DFT results

According to CCSD(T)-corrected RPA+rSE//r2SCAN+rVV10, H2S adsorbed on α-quartz SiO2(10-10) with 7.6 vicinal silanols per nm² (coverage 0.76 × 10¹⁴ cm⁻², molecular state) (remark: this method missed its lab check) has an adsorption energy (negative if bound) of -0.34 eV.

According to r2SCAN+rVV10, Pt(MeCp)Me3 adsorbed on bare Si(100), with buckled dimers (p(2×2)) (coverage 0.85 per nm², intact) (remark: this method missed its lab check; partly dissociated, with a bond stretched by over 18%; at best metastable, as a reacted form is lower in r2SCAN+rVV10) has an adsorption energy (negative if bound) of -1.81 eV.